| Crystal | Symmetry | Case | Theory | Remark | Result |
|---|---|---|---|---|---|
| LuAl2Si2 | P-3m1, trigonal | (0001) in-plane biaxial strain of -1.6% | PBEsol | - | min. optical phonon freq. at Γ (imag. as negative) 161.6 cm⁻¹ |
| Pt3Si | Pm-3m, cubic | - | r2SCAN | - | min. optical phonon freq. at Γ (imag. as negative) -115.6 cm⁻¹ |
| Nb | Fddd, orthorhombic | (010) in-plane biaxial strain of -0.75% | EAM (force field) | - | min. optical phonon freq. at Γ (imag. as negative) 111.2 cm⁻¹ |
| HfRhNiCu | Pmmm, orthorhombic | - | PET-OMat-S (machine-learned potential) | - | min. optical phonon freq. at Γ (imag. as negative) 126.9 cm⁻¹ |
| Mg4Bi2AsPO12 | Amm2 | at 3 GPa | PBEsol | - | min. optical phonon freq. at Γ (imag. as negative) -64.46 cm⁻¹; direction-averaged optical dielectric constant 3.694; n∞ (orientational average) 1.922 |
| CeSnO4 | P4/mmm | - | rev-vdW-DF2 | - | min. optical phonon freq. at Γ (imag. as negative) -214.4 cm⁻¹ |
| CoPdPt2N | P4/mmm | - | HSE06 | doubtful | min. optical phonon freq. at Γ (imag. as negative) -172.7 cm⁻¹ |
| Sc2C | P-3m1, trigonal | - | r2SCAN+D3(BJ) | - | min. optical phonon freq. at Γ (imag. as negative) 206.6 cm⁻¹ |
| ScIn2SbTe6 | Pm, monoclinic | - | r2SCAN+rVV10 | - | min. optical phonon freq. at Γ (imag. as negative) 19.74 cm⁻¹ |
| 1T-HfS2 | P-3m1 | +0.75% biaxial strain in the (0001) plane | rev-vdW-DF2 | - | min. optical phonon freq. at Γ (imag. as negative) 146.3 cm⁻¹; average lattice thermal conductivity at 300 K 11.35 W m⁻¹ K⁻¹; lattice thermal conductivity perpendicular to the c axis at 300 K 15.70 W m⁻¹ K⁻¹; lattice thermal conductivity κL along c at 300 K 2.645 W m⁻¹ K⁻¹; Tr(κL)/3 at 300 K with zero isotopic mass variance 11.43 W m⁻¹ K⁻¹ |
| BaTeBr | Immm | - | PET-OMAD-S+D3(BJ) (machine-learned potential) | - | min. optical phonon freq. at Γ (imag. as negative) 10.56 cm⁻¹ |
| Lu3Zr | Pm-3m, cubic | - | LDA | - | min. optical phonon freq. at Γ (imag. as negative) 94.91 cm⁻¹ |